NbRuP (Pnma) by HSE06 with spin–orbit coupling => S_undoped(300 K) -4 μV K⁻¹, S_undoped(600 K) -6 μV K⁻¹, S_undoped(900 K) -4 μV K⁻¹